Calculated properties

[CdCl(H2O)5]⁺ in aqueous solution, octahedral, spin multiplicity 1 by ωB97M-V/SMD//B3LYP-D4 with no outer waters → Cd partial atomic charge (IAO) 1.54 e, IAO atomic charge of the chlorine ligand -0.82 e, mean IAO fragment charge per aquo ligand 0.05 e, q_IAO(most positive H) 0.429 e